Simulation summary

Si₃Ge₅ (P4̄3m) was studied in DFT (LDA) (remark: without LO-TO splitting), where its highest-frequency Γ mode without LO–TO splitting equals 404 cm-1.
C₆H₁₆Al₂Cl₄N₂ (P1̄) (at 0.5 GPa) was studied in r²SCAN+D3(BJ) (remark: without LO-TO splitting), where its highest-frequency Γ mode without LO–TO splitting equals 3143 cm-1.